Simulation summary

## bismuth tellurium iodide (BiTeI) (P-3m1)
optB86b-vdW results
magnetic moment: 0.00 μB/atom